Simulation summary

Crystal  Space group  Case  Method  Result
Ge₂Te₃  P-1  carriers: electrons  HSE  HSE06 electron effective mass along the lightest direction 0.28 mₑ; HSE06 electron effective mass along the heaviest direction 1.24 mₑ; assured DOS mass md* for electrons from HSE06 0.93 mₑ; electron Fermi-surface complexity factor calculated with the HSE06 hybrid functional 2.4; assured electron complexity factor (HSE06) 2.4; minimum same-k energy spacing from the lowest conduction band to the next near the conduction band minimum in HSE06 0.47 eV
Bi₃SbO₇  Cmcm  carriers: both  HSE  HSE06 electron effective mass along the lightest direction 1.15 mₑ; HSE06 electron effective mass along the heaviest direction 5.07 mₑ; assured DOS mass md* for electrons from HSE06 1.74 mₑ; electron Fermi-surface complexity factor calculated with the HSE06 hybrid functional 2.2; assured electron complexity factor (HSE06) 1.2; minimum same-k energy spacing from the lowest conduction band to the next near the conduction band minimum in HSE06 0.40 eV
Cd₃SbCl₃  Pm  carriers: both  HSE  HSE06 electron effective mass along the lightest direction 0.24 mₑ; HSE06 electron effective mass along the heaviest direction 0.31 mₑ; conduction-band DOS effective mass from HSE06 0.26 mₑ; assured DOS mass md* for electrons from HSE06 0.26 mₑ; electron Fermi-surface complexity factor calculated with the HSE06 hybrid functional 0.9; assured electron complexity factor (HSE06) 0.9
Ag2HgGeS4  Pc  carriers: electrons  HSE  HSE06 electron effective mass along the lightest direction 0.16 mₑ; HSE06 electron effective mass along the heaviest direction 0.18 mₑ; assured DOS mass md* for electrons from HSE06 0.17 mₑ; electron Fermi-surface complexity factor calculated with the HSE06 hybrid functional 0.9; assured electron complexity factor (HSE06) 0.9; minimum same-k energy spacing from the lowest conduction band to the next near the conduction band minimum in HSE06 1.34 eV